Computed values

At the PBEsol level, trigonal BaF6MnZn (P312, #149) shows a maximum atom-resolved spin moment of 4.444 Bohr magnetons.